First-principles data

YAsSe in Pnma; r²SCAN; calculated energy band gap: 0.00 eV
AlGaCl4 in P4/nbm; r²SCAN+D4; total magnetic moment per atom: 0.00 Bohr magnetons per atom
AgYbGe in P-62m; r²SCAN; volumetric mass density: 9.49 g/cm^3; energy relative to the most stable decomposition products: -18 meV/atom; cohesion energy: 3.49 eV/atom; DOS at EF: 1.73 per eV per atom [experiment: density = 9.801 g/cm³ (ZrNiAl type, single crystal, 298 K, from room-temperature lattice constants)]
TlIBr in I-4m2; r²SCAN+rVV10, from the optical spectrum; intraband plasma energy ħω_p: 4.05 eV